When Li2PtF6 (P4_2/mnm) is calculated with r2SCAN, the occupation n_5d per Pt atom is 7.4, the occupied Pt 5d band center relative to the valence band maximum is -3.12 eV, the occupation n_2p per F atom is 5.6 and the occupied F 2p band center relative to the valence band maximum is -3.45 eV.
We ran r2SCAN on Lu5Ir2 (C2/c) and found that its occupation n_5d per Lu atom is 2.0, its occupied Lu 5d band center relative to the Fermi level is -2.29 eV, its occupation n_4f per Lu atom is 14, its occupied Lu 4f band center relative to the Fermi level is -5.03 eV, its occupation n_5d per Ir atom is 8.1 and its occupied Ir 5d band center relative to the Fermi level is -3.02 eV.
We ran r2SCAN on Ca2Zn6In (P-3m1) and found that its occupation n_3d per Zn atom is 10, its occupied Zn 3d band center relative to the Fermi level is -7.56 eV, its occupation n_5s per In atom is 1.6, its occupied In 5s band center relative to the Fermi level is -5.86 eV, its occupation n_5p per In atom is 3.7 and its occupied In 5p band center relative to the Fermi level is -2.47 eV.
We ran r2SCAN on Cs7O (P-6m2) and found that its occupation n_5p per Cs atom is 6.0, its occupied Cs 5p band center relative to the Fermi level is -10.97 eV, its occupation n_2p per O atom is 5.4 and its occupied O 2p band center relative to the Fermi level is -2.02 eV.
When MnCoGe (P-62m) is calculated with r2SCAN, the occupation n_4p per Ge atom is 3.3 and the occupied Ge 4p band center relative to the Fermi level is -4.54 eV.
When Tl4CeTe4 (C2/m) is calculated with r²SCAN+rVV10, the occupation n_5s per Te atom is 1.7, the occupied Te 5s band center relative to the valence band maximum is -10.36 eV, the occupation n_5p per Te atom is 4.3 and the occupied Te 5p band center relative to the valence band maximum is -1.69 eV.
We ran r²SCAN+rVV10 on Tl3Bi2CrTe6 (C2/m) and found that its occupation n_3d per Cr atom is 4.8, its occupied Cr 3d band center relative to the Fermi level is -2.52 eV, its occupation n_5s per Te atom is 1.8, its occupied Te 5s band center relative to the Fermi level is -11.21 eV, its occupation n_5p per Te atom is 4.4 and its occupied Te 5p band center relative to the Fermi level is -2.70 eV.
When BaNb(BO3)2 (R-3) is calculated with r2SCAN, the occupation n_2p per O atom is 5.0 and the occupied O 2p band center relative to the valence band maximum is -6.30 eV.
We ran r²SCAN+rVV10 on LiAg5Br6 (P3m1) and found that its occupation n_4d per Ag atom is 9.9, its occupied Ag 4d band center relative to the valence band maximum is -2.83 eV, its occupation n_4p per Br atom is 5.5 and its occupied Br 4p band center relative to the valence band maximum is -2.82 eV.
We ran r²SCAN+rVV10 on NaRaTaSe4 (P2_1/m) and found that its occupation n_5d per Ta atom is 3.7, its occupation n_4p per Se atom is 4.8 and its occupied Se 4p band center relative to the valence band maximum is -1.78 eV.
When C4H9B5La2O15 (Cc) is calculated with r²SCAN+rVV10, the occupation n_2p per B atom is 1.1, the occupied B 2p band center relative to the valence band maximum is -5.20 eV, the occupation n_2p per C atom is 2.5, the occupied C 2p band center relative to the valence band maximum is -4.40 eV, the occupation n_2p per O atom is 4.8 and the occupied O 2p band center relative to the valence band maximum is -2.91 eV.
When MgV2O2F6 (P1) is calculated with r²SCAN+U, the occupation n_3d per V atom is 2.9, the occupied V 3d band center relative to the valence band maximum is -3.68 eV, the occupation n_2p per O atom is 4.7, the occupied O 2p band center relative to the valence band maximum is -3.77 eV, the occupation n_2p per F atom is 5.7 and the occupied F 2p band center relative to the valence band maximum is -4.46 eV.